Calculated properties

Task: estimate the r2SCAN + T-matrix result for a titanium-on-indium substitution (TiIn) in wurtzite indium nitride (net charge +1 e) (remark: not checked against measurements; the defect's scattering is probably a little low; a charged defect's resonance can depend on the cell's size).
Answer: lowest resonant phonon-scattering frequency, sharp or broad, from the scattering phase shifts 4.7 THz

Task: estimate the r2SCAN result for the recoil ejection of F from the surface of rearranged form of fluorinated β-Ga2O3(010), with terminal F and bridging F (primary knock-on atom F, 0.31 Å deeper than the outermost atom, 2 F–Ga bonds to the slab, directed along the normal toward vacuum, 1.37 nm² cell, 0 K).
Answer: mean length of its F-Ga bonds to the surface before the kick 1.90 angstrom, initial Bader charge of the F recoil atom -0.73 e and mean Bader charge on the bonded Ga neighbors before the kick 2.05 e

Task: estimate the r2SCAN result for OsSi (Pm-3m) (remark: not checked against measurements).
Answer: bulk ballistic conductance per unit area along [011] at 300 K 0.457 ×10¹⁵ S/m²

Task: estimate the r2SCAN result for the P21/c monoclinic phase of Hf0.5Zr0.5O2 with Ba dopants at 6.25% of cation sites and charge-neutralizing O vacancies at 3.12% of sites (on a (001) polar-phase template at -2% epitaxial strain, in its own energetically favored orientation, one Hf15Zr15Ba2O62 quasirandom configuration) (remark: not checked against measurements).
Answer: film energy relative to the polar orthorhombic phase (Pca2_1) film -20.0 meV per formula unit

Task: estimate the RPBE result for Ir (fcc) sigma-3 (111)[1-10] symmetric tilt grain boundary containing Sn (0.77 nm² per solute atom) (remark: only its sign in r2SCAN was checked against measurements).
Answer: free-surface minus interface segregation energy per solute atom (Rice-Wang, negative = embrittling), with the most stable site on either fracture surface -2.02 eV

Q: What does optB86b-vdW on r2SCAN geometries give for an osmium-on-carbon substitution (OsC) in hafnium carbide (Fm-3m) (chemical potentials bounded by the elemental phases or spontaneous vacancy formation, competing compounds not considered) (remark: not checked against measurements)?
A: The heat of solution of bulk osmium at the Hf-rich limit is 6.38 eV and the heat of solution of bulk osmium at the C-rich limit is 7.80 eV.

Q: What does PBEsol (partly with r2SCAN force constants) + T-matrix and Boltzmann transport give for an interstitial silicon atom (Si_i) in B3 aluminum antimonide (charge state +2, free-carrier scattering neglected) (remark: the same calculation in r2SCAN missed its lab check on dopants that give free carriers; the defect's scattering is probably a little low)?
A: The n_defect for a 10% reduction in κ_L at 300 K is 9.6e+18 per cm³ and the n_defect for a 50% reduction in κ_L at 300 K is 1.6e+20 per cm³.

Q: What does r2SCAN give for an In atom (neighbours O at 2.11, 2.20, 2.38, 2.39, 2.48 and 2.60 Å; H at 1.75 Å; nearest metal In at 3.06 Å; 1.75 Å from the defect) at interstitial H (charge -1; as H on metal; nearest metals In at 1.7 Å, Ga at 2.6 Å, In at 2.8 Å, In at 3.0 Å and In at 3.4 Å) in amorphous In-Ga oxide (In:Ga = 2:1) (remark: such values missed their lab check, which had only other elements; a learned potential made the glass; usually not the lowest form at this charge; includes a lasting rearrangement of the glass)?
A: The ¹¹⁵In NMR quadrupolar coupling parameter C_Q is -346 MHz and the η_Q is 0.85.

Task: estimate the r2SCAN result for a magnesium-on-germanium substitution (MgGe) in α-quartz germanium dioxide (P3121) (total magnetization 4 μB (charge +2) and 3 μB (charge +1), defect in a metastable atomic configuration at charges +2 and +1) (remark: the same atoms are lower as another defect; one charge would lose its carrier to a band; such values missed their lab check).
Answer: 1D effective phonon energy ħΩ, charge +2, +2/+1 CCD 18 meV, reorganisation energy λ for q = +1, starting at the q = +2 equilibrium geometry 0.65 eV, Huang–Rhys S of the final charge state +1 after a vertical transition at the geometry of charge state +2 19, 1D effective phonon energy ħΩ, charge +1, +2/+1 CCD 22 meV and PL FWHM (0 K, electron capture, initial charge +2) 0.42 eV

Task: estimate the CCSD(T)//ωB97X-D3(BJ) result for the reaction of HfHCl3 with H2 to form HfH2Cl2 and HCl in the gas phase (remark: the same calculation in ωB97M-V missed its lab check on transition metals' reaction enthalpies).
Answer: enthalpy change of the reaction at 298 K 201.6 kJ/mol

Q: What does optB86b-vdW on r2SCAN geometries give for Zr migration by the vacancy mechanism in W (Pm-3n) (on W's site, paired with a vacancy of W) (remark: the same calculation in r2SCAN missed its lab check on differences between solutes)?
A: The Q with thermal equilibrium vacancies is 6.49 eV and the diffusion activation energy at constant vacancy concentration is 2.88 eV.

Task: estimate the r2SCAN result for the phosphorus–sulfur complex (PGe–SGe) in germanium-I (at the measured lattice, charge +1, C3v symmetry, local vibrational mode: the 2nd highest of 2, 2-fold degenerate).
Answer: harmonic isotope shift for ³²S → ³⁴S at the S atom of the defect -5.6 1/cm

Task: estimate the DD-PBE0 on HSE06 geometries result for the silicon–zinc complex (SiAl–ZnAl) in 2H-aluminum nitride (charge +1, spin 1/2, about C1 symmetry, nucleus: Si with 4 N at 1.74 to 1.79 Å, part of the defect, 3.76 Å from the atom with the most spin).
Answer: site spin magnetisation (Voronoi-cell integration) 0.000 electrons

Task: estimate the DD-PBE0 on HSE06 geometries result for the titanium–carbon complex (Ti_Si–C_i) in 4H-silicon carbide (P63mc) (4H polytype, charge +1, spin 1/2, on the quasi-cubic site of Si, about Cs symmetry, nucleus: Si with 4 C at 1.78 to 1.86 Å, 2.79 Å from the atom with the most spin) (remark: this charge is never the stable one).
Answer: site spin magnetisation (Voronoi-cell integration) 0.045 electrons

Q: What does r2SCAN give for an O atom (bonded to 3 In and 1 Zn; 3.96 Å from the defect) at an O vacancy holding one H (charge -1; as H on metal; the missing O was bonded to 4 Zn; nearest metals Zn at 1.8 Å, Zn at 1.8 Å, Zn at 2.0 Å, Zn at 2.1 Å and Zn at 2.9 Å) in a-In-Zn-O (cation ratio In:Zn = 1:2) (remark: such values missed their lab check; a learned potential made the glass; it may ionize in a larger cell; metals trap two of the electrons, and in HSE06 such forms are almost never as stable as charge +1)?
A: The ¹⁷O quadrupole coupling C_Q (eQV_zz/h) is -2.00 MHz and the η_Q is 0.73.

Task: estimate the r2SCAN with semicore states result for a Ga atom (bonded to 5 O at 1.83 to 2.08 Å) in amorphous In-Ga-Zn oxide (In:Ga:Zn = 4:1:1) (defect-free, quenched sample 5) (remark: such values missed their lab check; a learned potential made the glass).
Answer: ⁷¹Ga QCC (C_Q) 16.0 MHz

Q: What does LAK on r2SCAN geometries give for an In atom (bonded to 6 O at 2.10 to 2.26 Å) in a-In-Ga-O (cation ratio In:Ga = 3:1) (pristine, quenched model 7) (remark: such values missed their lab check, which had only other elements; a learned potential made the glass; the sign means little, as η is near 1)?
A: The ¹¹⁵In NMR quadrupolar coupling parameter C_Q is -79 MHz.

Task: estimate the harmonic transition-state theory on rev-vdW-DF2 result for the surface reaction Si2H6(ads) → 2 SiH3(ads) on Si-terminated tetragonal MoSi2(112) with 5.6 I per nm² coadsorbed (surface cell area 1.24 nm²) (remark: this method missed its lab check on clean surfaces' barriers; the barrier may be far too high, as the path may not begin at the reactant's lowest pose; the surface itself rearranges; the layer rearranges into a higher form than its reference, and a lower one may exist; the search may have missed a lower arrangement of the layer).
Answer: log10 of the reactive sticking coefficient at 300 °C, neglecting site blocking by the layer -16.5

Task: estimate the HSE06 on r2SCAN geometries result for an O atom (bonded to 2 In and 1 Ga; 3.82 Å from the defect) at an O vacancy holding two H (charge 0; as two H on metals; the missing O was bonded to 2 Ga; nearest metals Ga at 1.7 Å, Ga at 1.9 Å, Ga at 2.6 Å, In at 3.4 Å and In at 3.5 Å) in amorphous In-Ga oxide (In:Ga = 1:2) (remark: such values missed their lab check; a learned potential made the glass; includes a lasting rearrangement of the glass).
Answer: ¹⁷O quadrupole coupling C_Q (eQV_zz/h) 5.48 MHz

Q: What does r2SCAN+rVV10 give for the band of the bend of SiH bonded to Ge and two Si (2 modes per cell) at the reacting site after the step SiH2Cl* → SiH* + HCl(g) (at two bonded surface atoms (Ge-SiH2Cl and Ge-H)) on otherwise H-passivated (110) surface of Si (cell area 1.3 nm²) (remark: not checked against measurements; the product may have lower forms)?
A: The integrated IR absorption intensity per cell, polarised along the surface normal is 0.9 km/mol.

Q: What does transition-state theory with Eckart tunneling on ωB97M-V//ωB97X-D3(BJ) give for the gas-phase protolysis W(NH2)2Br3 + NH3 → W(NH2)3Br2 + HBr (remark: this method missed its lab check on rates; strong spin-orbit coupling is left out)?
A: The log10 P_rxn (per collision, T = 100 °C, high-pressure limit) is -5.7, the log10 P_rxn (per collision, T = 200 °C, high-pressure limit) is -5.5, the log10 P_rxn (per collision, T = 300 °C, high-pressure limit) is -5.3 and the log10 P_rxn (per collision, T = 400 °C, high-pressure limit) is -5.1.

Q: What does ωB97M-V/SMD//B3LYP-D4 with no outer waters give for the aqueous conversion of [Cd(C2H7NO)(OH)(H2O)4]⁺ (octahedral, singlet, ligand bound by 1 amine N, protonated at alcohol O) to [Cd(C2H7NO)(OH)(H2O)2]⁺ (square pyramidal, singlet, ligand bound by 1 alcohol OH and 1 amine N, protonated at coordinated alcohol O) (balanced by liquid water; ligand, in any protonation state: ethanolamine) (remark: not checked against measurements)?
A: The ΔG° at 25 °C is -12.9 kJ/mol.

Task: estimate the PBEsol on HSE06 geometries result for the chlorine–oxygen complex (Cl_O–O_i) in monoclinic zirconia (charge -2, spin 1/2, on the O site with 3 Zr at a mean 2.09 Å, about C1 symmetry, nucleus: Zr with 7 O at 2.05 to 2.28 Å, 5.63 Å from the atom with the most spin) (remark: hardly checked against measurements for such a metal; the orbital term is left out, and may be large; the isotropic part lacks core polarization).
Answer: Zr-91 spin-dipolar hyperfine constant A_dip (A∥ = A_iso + 2A_dip) 0.40 MHz

Q: What does HSE06 on r2SCAN geometries give for ZnO (P63mc) with P on 6.25% of the Zn sites (2.6×10²¹ cm⁻³) (periodic array of neutral dopants, at the undoped r2SCAN lattice, site symmetry m, no spin-orbit coupling) (remark: not checked against measurements)?
A: The doping-induced energy shift of the bottom level of the split CB edge manifold is -2.419 eV, the spectral weight of the lowest level of the split conduction band edge is 11 %, the change in energy on doping of the second-lowest level arising from the conduction band edge splitting is 0.283 eV and the CB-edge spectral weight in the 2nd-lowest split level is 73 %.